Computed values

Formula	Space group	System	Theory	Energy relative to the unstrained cell [meV/atom]	Uniaxial stress, positive in tension [GPa]
F7 Ga1 Rb1 Sc1	Amm2, #38	ε_[001] = +2.4%, uniaxial	DFT-PBEsol	1.606	2.022